DFT results

PtMgSr (P4/nmm, #129) was studied in DFT-r2SCAN, where its absorption of a small sphere in water (400 to 700 nm) equals 27 μm²/μm³ and its absorption of a small sphere in water (700 to 1350 nm) equals 4.8 μm²/μm³.
BaSrPd2Al4 (Amm2) was studied in DFT-r2SCAN, where its plasma frequency equals 3.84 eV, its rms Fermi velocity equals 5.68 ×10⁵ m/s, its resistivity times mean free path equals 20.0 ×10⁻¹⁶ Ω m², its lowest plasma frequency equals 3.16 eV, its highest plasma frequency equals 4.25 eV and its resistivity times mean free path along best axis equals 17.4 ×10⁻¹⁶ Ω m².
VSm7O4Se8 (Pbam, #55) was studied in DFT-r2SCAN, where its mean spins with what they induce (V) equals 2 μB.
Within r²SCAN+U, CoGaF5 (C2/c) is found to have a mean Bader basin volume (Co) of 9.5 Å³, a mean Bader basin volume (Ga) of 6.4 Å³ and a mean Bader basin volume (F) of 13.7 Å³.